First-principles data

Within hybrid DFT (HSE06), the H–H complex (H(i)–H(i)) in magnesia (MgO) (charge +1, spin 1/2, about D2h symmetry, nucleus: Mg with 2 H at 1.91 Å and 4 O at 1.95 to 2.07 Å, 2.51 Å from the atom with the most spin, mean of 2 alike) (remark: this charge is never the stable one; the isotropic part lacks core polarization) is found to have an A_iso(²⁵Mg) of -18.5 MHz and an axial component b of the ²⁵Mg hyperfine tensor (A_∥ = A_iso + 2b) of -1.78 MHz.